Simulation summary

Compound & Symmetry & System & Method & Remark & Result \\
\hline
SiC (silicon carbide) & F$\bar{4}$3m & substitutional As on the Si site at the C core of the Lomer edge dislocation, Burgers vector 1/2⟨110⟩, line along ⟨110⟩, glide plane (001), core structure: 5/7 ring, one defect per 12.3 Å of line & DFT-r2SCAN & this method missed its lab check in Si; the crystal between the cell's cores is strongly sheared & binding energy to the dislocation (positive = attractive) at a Fermi level 0.34 eV above the VBM 0.09 eV; binding energy to the dislocation (positive = attractive) at a Fermi level 1.66 eV above the VBM 0.09 eV \\
Si (silicon) & Fd$\bar{3}$m & interstitial ruthenium atom at a 90° Shockley partial dislocation, Burgers vector 1/6⟨112⟩, line along ⟨110⟩, glide plane (111), core structure: glide set, with the double-period reconstruction, one defect per 15.4 Å of line & DFT-r2SCAN & this method missed its lab check & binding energy to the dislocation (positive = attractive) at a Fermi level 0.07 eV above the VBM 0.52 eV; binding energy to the dislocation (positive = attractive) at a Fermi level 0.59 eV above the VBM 0.57 eV \\